According to r2SCAN+rVV10, the (21̄2) facet of ZnGa₄Sb₄Te (P1) has a surface energy of 0.63 J/m2. According to r2SCAN+rVV10, the (112̄2) facet of MgSn₂Te₃ (P3̄m1) has a surface energy of 0.41 J/m2. According to r²SCAN, the (101) facet of Al₂WO₆ (P4₂/mnm) has a surface energy of 1.19 J/m2. At the r²SCAN level, the (111) surface of La3Ti2Ge4N11 (Pc) (remark: may be polar) shows a surface energy of 1.43 J/m2. According to r2SCAN+rVV10, the (0001) facet of W₂Se₇ (P3) has a surface energy of 0.15 J/m2. At the r²SCAN level, the (310) facet of Li₆Cd₅SnSb₄ (I4̄) shows a surface energy of 0.53 J/m2. According to r2SCAN+rVV10, the (112) facet of TlNbI₃Br₂Cl (Cc) has a surface energy of 0.19 J/m2. At the r2SCAN+D4 level, the (0001) facet of ZrTeSe (P3m1) shows a surface energy of 0.12 J/m2. According to r²SCAN, the (113) facet of BaPd₄Sb₄ (Cmcm) has a surface energy of 0.44 J/m2. According to r²SCAN, the (11-2) surface of ZrTi2 (C2/m) has a surface energy of 1.89 J/m2. At the r2SCAN+rVV10 level, the (010) surface of Sr2Ag4Nb3O10 (Cmmm) shows a surface energy of 1.06 J/m2. At the r2SCAN+rVV10 level, the (107) facet of Rb₃CuO₂F₂ (Immm) shows a surface energy of 0.39 J/m2.